Calculated properties

With ωB97M-V/SMD//B3LYP-D4, we obtain for acidic Ta–N hydrolysis of TaO(OH)2-NHTaO(OH)2 (oxidized Ta nitride surface cluster) with H3O⁺(aq) (3 further explicit waters, etchant at 1 mol/L, hydrolysis) (remark: this method missed its lab check; includes the metal's uptake of water; the metal may hold too few waters; forms with a further bridge, which can be much lower, were left out) a transition-state electronic energy for Ta–N bond cleavage relative to separated reactants of -161.1 kJ mol⁻¹ and an electronic energy of the post-reaction complex with respect to the separated reactants of -254.1 kJ mol⁻¹.